DFT results

Compound & Space group & Functional & Result \\
\hline
cubic lead tin zirconium oxide (Pb$_2$SnZrO$_6$) & Fm$\bar{3}$m & MACE-MPA-0 (machine-learned potential) & formation energy -2.0 eV/atom \\
trigonal Cd$_5$HgS$_5$Se & P31m & PBEsol+D3 & calculated band gap 1.0 eV \\